Calculated properties

GGA-PBE gives the (11-20) surface plane of rhombohedral PtCoOSe (space group R3m) (film thickness 9.2 Å) a density of states within about 0.2 eV of the Fermi energy of 0.849 states/eV per atom.

WC gives the (110) surface of Ni2ZnCu (space group Fm-3m) (6.0 Å film) (remark: doubtful: it includes the strain energy of another functional's geometry) a surface energy γ of 1.99 J/m^2.

r²SCAN gives a neutral Sb vacancy in Y3Au3Sb4 (space group I-43d) (40-atom cell) a total spin moment ms of the cell of 0.993 μB and a maximum local spin moment of 0.050 μB.

LDA predicts that the (110) surface plane of tetragonal ordered Hf0.5Zr0.5O2 (space group I41/a) (film thickness 5.4 Å) has an IP of 5.52 eV.

GGA-PBE gives akimotoite (MgSiO3) (space group R-3) a unit cell dimension a of 4.782 Å, a unit-cell parameter c of 13.70 Å, a density of 3.686 g/cc, an average nearest-neighbor distance of 1.829 Å and a smallest interatomic separation of 1.784 Å. In experiments on it, a = 4.744, c = 13.566 Å (akimotoite, 298 K) and the density is 3.8 g/cm³ (ilmenite, 298 K).

PBE+D3(BJ) predicts that neutral Bi on the Sb site in a sheet of BiSbTe3 (calculated in a cell of 20 atoms) has a calculated gap between the highest occupied and lowest unoccupied levels of 0.876 eV.

MACE-MPA-0 (machine-learned potential) predicts that HfSnS4 (space group Pc) (remark: without LO-TO splitting) has a top zone-centre optical mode of 328 cm-1.

GGA-PBEsol predicts that the (100) surface plane of tetragonal Co2NiCu (space group I4/mmm) (film thickness 5.1 Å) has a magnetization M of 1.08 μ_B/atom.